[DFT (r2SCAN)] amorphous silicon aluminum oxynitride (Si0.92Al0.08O0.86N0.733) (remark: a learned potential made the glass): static dielectric constant = 6.39
[r²SCAN with HSE06's shift] amorphous Ta0.58Al0.31Ti0.11Ox (remark: a learned potential made the glass): calculated Tauc gap = 4.52 eV, refractive index at 633 nm = 1.992